First-principles data

| formula | method | remark | threshold shift [V] | added thickness [Å] | energy per cation from its crystalline oxide [eV] |
|---|---|---|---|---|---|
| amorphous SiO2/largely crystalline HfO2 with an oxide layer of 50% Lu and 50% Nb | r²SCAN | a learned potential made the glass | 0.104 | 2.898 | 0.075 |
| amorphous SiO2/largely crystalline HfO2 stack with an Ce–Ga oxide layer, 75% Ce and 25% Ga | r²SCAN | a learned potential made the glass | -0.463 | 2.789 | 0.551 |
| amorphous SiO2/largely crystalline HfO2 stack with an La–Dy oxide layer, 75% La and 25% Dy | r²SCAN | a learned potential made the glass | -0.620 | 2.848 | -0.433 |
| amorphous SiO2/largely crystalline HfO2 stack with an Sr–B oxide layer, 75% Sr and 25% B | r²SCAN | a learned potential made the glass | -0.932 | 2.356 | -0.933 |
| amorphous SiO2/largely crystalline HfO2 stack with an In–Th oxide layer, 50% In and 50% Th | r²SCAN | a learned potential made the glass | -0.200 | 2.784 | 0.509 |
| amorphous SiO2/largely crystalline HfO2 stack with an W–Nb oxide layer, 75% W and 25% Nb | r²SCAN | a learned potential made the glass | -0.154 | 4.147 | 0.109 |
| amorphous SiO2/largely crystalline HfO2 stack with an P–Zr oxide layer, 50% P and 50% Zr | r²SCAN | a learned potential made the glass | -0.347 | 3.283 | -0.268 |
| amorphous SiO2/largely crystalline HfO2 stack with an Ba–Y oxide layer, 75% Ba and 25% Y | r²SCAN | a learned potential made the glass | -1.220 | 2.956 | -1.120 |
| amorphous SiO2/largely crystalline HfO2 stack with an Pb–Sr oxide layer, 75% Pb and 25% Sr | r²SCAN | a learned potential made the glass | -1.010 | 2.920 | -0.568 |
| amorphous SiO2/largely crystalline HfO2 stack with an Lu–W oxide layer, 75% Lu and 25% W | r²SCAN | a learned potential made the glass | -0.104 | 2.900 | 0.099 |
| amorphous SiO2/largely crystalline HfO2 with an oxide layer of 75% Zr and 25% Hg | r²SCAN | a learned potential made the glass | -0.465 | 2.639 | 0.299 |
| amorphous SiO2/largely crystalline HfO2 with an oxide layer of 75% Eu and 25% Ga | r²SCAN | a learned potential made the glass | -0.338 | 2.546 | -0.088 |
| amorphous SiO2/largely crystalline HfO2 stack with an P–Nd oxide layer, 75% P and 25% Nd | r²SCAN | a learned potential made the glass | -0.706 | 3.592 | -0.820 |
| amorphous SiO2/largely crystalline HfO2 stack with an Ho–W oxide layer, 50% Ho and 50% W | r²SCAN | a learned potential made the glass | -0.226 | 3.403 | -0.124 |
| amorphous SiO2/largely crystalline HfO2 with an oxide layer of 75% Sm and 25% P | r²SCAN | a learned potential made the glass | -0.531 | 3.112 | -0.477 |
| amorphous SiO2/largely crystalline HfO2 with an oxide layer of 75% Be and 25% Tb | r²SCAN | a learned potential made the glass | -0.131 | 1.503 | 0.321 |
| amorphous SiO2/largely crystalline HfO2 stack with an Pb–Cs oxide layer, 75% Pb and 25% Cs | r²SCAN | a learned potential made the glass | -1.320 | 3.280 | -0.857 |
| amorphous SiO2/largely crystalline HfO2 stack with an Al–Hg oxide layer, 75% Al and 25% Hg | r²SCAN | a learned potential made the glass | -0.363 | 2.094 | 0.365 |
| amorphous SiO2/largely crystalline HfO2 stack with an Sc–Al oxide layer, 75% Sc and 25% Al | r²SCAN | a learned potential made the glass | -0.063 | 2.084 | 0.279 |
| amorphous SiO2/largely crystalline HfO2 with an oxide layer of 75% Ba and 25% Pb | r²SCAN | a learned potential made the glass | -1.368 | 3.132 | -1.175 |
| amorphous SiO2/largely crystalline HfO2 stack with an Dy–Ta oxide layer, 75% Dy and 25% Ta | r²SCAN | a learned potential made the glass | -0.302 | 2.724 | -0.086 |
| amorphous SiO2/largely crystalline HfO2 stack with an Sc–Ti oxide layer, 75% Sc and 25% Ti | r²SCAN | a learned potential made the glass | -0.134 | 2.207 | 0.218 |
| a-SiO2/largely crystalline HfO2 stack with a dipole layer of UO_x | r²SCAN | a learned potential made the glass | -0.264 | 4.166 | 0.264 |
| amorphous SiO2/largely crystalline HfO2 stack with an Ba–Ca oxide layer, 50% Ba and 50% Ca | r²SCAN | a learned potential made the glass | -1.093 | 2.566 | -1.103 |
| amorphous SiO2/largely crystalline HfO2 with an oxide layer of 75% Pa and 25% In | r²SCAN | a learned potential made the glass | -0.176 | 3.110 | 0.290 |
| amorphous SiO2/largely crystalline HfO2 with an oxide layer of 50% Sn and 50% W, at 10.9×10¹⁴ cations/cm² | r²SCAN | a learned potential made the glass; this method failed its lab check | -0.424 | 5.338 | 0.583 |
| amorphous SiO2/largely crystalline HfO2 stack with an Mg–V oxide layer, 75% Mg and 25% V | r²SCAN | a learned potential made the glass | -0.298 | 2.009 | -0.011 |
| amorphous SiO2/largely crystalline HfO2 stack with an Yb–Ba oxide layer, 75% Yb and 25% Ba | r²SCAN | a learned potential made the glass | -0.688 | 2.659 | -0.295 |
| amorphous SiO2/largely crystalline HfO2 stack with an Ti–Eu oxide layer, 75% Ti and 25% Eu | r²SCAN | a learned potential made the glass | -0.197 | 2.542 | 0.084 |
| amorphous SiO2/largely crystalline HfO2 with an oxide layer of 75% Sn and 25% Lu | r²SCAN | a learned potential made the glass | -0.090 | 2.695 | 0.628 |
| amorphous SiO2/largely crystalline HfO2 with an oxide layer of 75% Sr and 25% Ga | r²SCAN | a learned potential made the glass | -0.777 | 2.360 | -0.849 |
| amorphous SiO2/largely crystalline HfO2 with a layer of Ta oxide at 3.6×10¹⁴ cations/cm² | r²SCAN | a learned potential made the glass; this method failed its lab check | -0.264 | 1.683 | 0.215 |